{"compound": "TiN (titanium nitride)", "space_group": "Fm-3m", "system": "under negative hydrostatic pressure", "method": "DFT-r2SCAN", "remark": "not checked against measurements; run without spin, though a magnetic state lies lower at the highest stress; in r2SCAN an instability sets in before the peak", "σ_ideal in hydrostatic tension (true stress, first peak) [GPa]": 50.7, "mean linear engineering strain corresponding to the ideal strength [%]": 16, "theoretical strength σth as a fraction of the triaxial elastic modulus 3B": 0.057}
{"compound": "C", "space_group": "Fd-3m", "system": "under negative hydrostatic pressure", "method": "DFT-r2SCAN", "remark": "not checked against measurements", "σ_ideal in hydrostatic tension (true stress, first peak) [GPa]": 84.1, "mean linear engineering strain corresponding to the ideal strength [%]": 18, "theoretical strength σth as a fraction of the triaxial elastic modulus 3B": 0.062}
{"compound": "Rh", "space_group": "Fm-3m", "system": "under negative hydrostatic pressure", "method": "DFT-PBEsol", "remark": "not checked against measurements; in r2SCAN an instability sets in before the peak", "σ_ideal in hydrostatic tension (true stress, first peak) [GPa]": 41.2, "mean linear engineering strain corresponding to the ideal strength [%]": 14}
{"compound": "TaN", "space_group": "P-6m2", "system": "WC-type structure, in hydrostatic tension", "method": "DFT-PBEsol", "remark": "not checked against measurements; in r2SCAN an instability sets in before the peak", "σ_ideal in hydrostatic tension (true stress, first peak) [GPa]": 59.5, "mean linear engineering strain corresponding to the ideal strength [%]": 16}
{"compound": "SiO2", "space_group": "P3121", "system": "α-quartz structure, in hydrostatic tension", "method": "DFT-r2SCAN", "remark": "not checked against measurements; the structure may change to another form before the highest stress; the crystal gives way abruptly", "σ_ideal in hydrostatic tension (true stress, first peak) [GPa]": 31.5, "mean linear engineering strain corresponding to the ideal strength [%]": 18.5}
{"compound": "GaAs (gallium arsenide)", "space_group": "F-43m", "system": "under negative hydrostatic pressure", "method": "DFT-r2SCAN", "remark": "not checked against measurements", "σ_ideal in hydrostatic tension (true stress, first peak) [GPa]": 11.1, "mean linear engineering strain corresponding to the ideal strength [%]": 14, "theoretical strength σth as a fraction of the triaxial elastic modulus 3B": 0.051}